DFT results

O vacancy with added NH near the interface of SiO2 on the polar faces of 4H-SiC, depth 0.7 Å from interface 2 into amorphous SiO₂, 4H-SiC C face (0001̄)
functional: r2SCAN meta-GGA
remark: one site in one model; shallow levels aren't counted
favoured charge state with the Fermi energy at the 4H-SiC VBM: 1 e
stable defect charge in the n-type limit (EF = E_CBM) of 4H-SiC: 0.00 e

substitutional C on the Si site near the Al₂O₃/4H-SiC(0001) interface, in 4H-SiC, 0.6 Å from C-face Al₂O₃/4H-SiC(0001̄) interface 2, site coordinated by 4 C
functional: TASK
remark: one site in one model; shallow levels aren't counted; includes a wider rearrangement of the stack
favoured charge state with the Fermi energy at the 4H-SiC VBM: 2 e
stable defect charge in the n-type limit (EF = E_CBM) of 4H-SiC: -2 e